Computed values

formula, symmetry, functional, remark, result
Ni1 Pt4, "I4/m, No. 87", BEEF-vdW, doubtful: it includes the strain energy of another functional's geometry, enthalpy of formation 0.0 eV/atom
Br2 Cl1 Ge1 I1 Rb2, "Immm, No. 71", optB88-vdW, -, Debye temperature from elastic constants 129.4 K
MnRuFeAl, R3m, BLYP, -, largest local spin magnetic moment μ_spin 2.233 μ_B
Mn4 Ru1 Ti5, "P4/mmm, No. 123", DFT-PBEsol, -, V/N 13 Å^3/atom